Computed values

the Σ3 (22-1)/(001)[1-10] asymmetric tilt grain boundary in diamond-cubic C
functional: r2SCAN
remark: not checked against measurements; a lower structure may exist
separation energy per unit area with respect to the crystal's relaxed free surfaces: 9.87 J/m²

Σ3 (110)//(114) asymmetric [11̄0] tilt boundary of a rock-salt HfN bicrystal
functional: r2SCAN
remark: not checked against measurements; a lower structure may exist
separation energy per unit area with respect to the crystal's relaxed free surfaces: 3.99 J/m²

the Σ21 (111) twist grain boundary in fcc Al
functional: r2SCAN
remark: not checked against measurements
separation energy per unit area with respect to the crystal's relaxed free surfaces: 1.58 J/m²
bulk cleavage energy on the grain boundary planes: 1.91 J/m²

(202̄5) TB in WC-type MoP
functional: r2SCAN
remark: not checked against measurements; a lower structure may exist; may depend on the cell's size
separation energy per unit area with respect to the crystal's relaxed free surfaces: 3.58 J/m²

Σ25 (710)[001] symmetric tilt grain boundary in β-Sn
functional: r2SCAN
remark: not checked against measurements; r2SCAN puts another bulk phase lower; a lower structure may exist; may depend on the cell's size; the boundary is a wide layer
separation energy per unit area with respect to the crystal's relaxed free surfaces: 0.68 J/m²

the (30-31) twin boundary in WC-type WC
functional: r2SCAN
remark: not checked against measurements
separation energy per unit area with respect to the crystal's relaxed free surfaces: 4.58 J/m²
bulk cleavage energy on the grain boundary planes: 7.97 J/m²

Σ21 (541)[-111] symmetric tilt grain boundary in bcc Nb
functional: r2SCAN
remark: not checked against measurements; may depend on the cell's size
separation energy per unit area with respect to the crystal's relaxed free surfaces: 3.83 J/m²

Σ51 (1 1 10)[1-10] symmetric tilt grain boundary in bcc W
functional: r2SCAN
remark: not checked against measurements
separation energy per unit area with respect to the crystal's relaxed free surfaces: 6.14 J/m²
bulk cleavage energy on the grain boundary planes: 8.44 J/m²

Σ21 (4-21)[11-2] symmetric tilt grain boundary in rock-salt MgO
functional: r2SCAN
remark: not checked against measurements
separation energy per unit area with respect to the crystal's relaxed free surfaces: 2.61 J/m²
bulk cleavage energy on the grain boundary planes: 4.99 J/m²

(325̄4) TB in WC-type TaN
functional: r2SCAN
remark: not checked against measurements
separation energy per unit area with respect to the crystal's relaxed free surfaces: 3.74 J/m²
bulk cleavage energy on the grain boundary planes: 6.96 J/m²

twin boundary on (213̄3) in hcp Zr
functional: r2SCAN
remark: not checked against measurements; r2SCAN puts another bulk phase lower; may depend on the cell's size
separation energy per unit area with respect to the crystal's relaxed free surfaces: 3.00 J/m²

Σ37 (743)[-111] symmetric tilt grain boundary in bcc Ta
functional: r2SCAN
remark: not checked against measurements; may depend on the cell's size
separation energy per unit area with respect to the crystal's relaxed free surfaces: 4.92 J/m²